With DFT-r2SCAN, we obtain for Ru4SiGe in P21/c (2 + 2 superlattice) an average nearest-neighbor distance around Si (CN = 10) of 2.579 Å and an average nearest-neighbor distance around Ge (CN = 10) of 2.633 Å.